Computed values

* a-SiO₂ with an OH site density of 4.1 sites/nm², reaction OH* + PhCOOH → C7H5O2* + H2O (PhCOOH = benzoic acid), 10 Pa gas pressure, 1.45 nm² cell: transition-state theory on optB88-vdW//r2SCAN+rVV10 (remark: r2SCAN+rVV10 missed its lab check on sticking probabilities; an unconfirmed saddle; one patch of a glass that a learned potential made; the slab has a lower form; with estimated vibrations) Arrhenius activation energy for reaction from the adsorbed state (250 °C) 1.26 eV, log10 of the rate constant from the adsorbed state in s⁻¹ at 250 °C 2.3, log10(k_rev/s⁻¹) at 250 °C 6.3, base-10 logarithm of the reactive sticking coefficient, 250 °C -2.2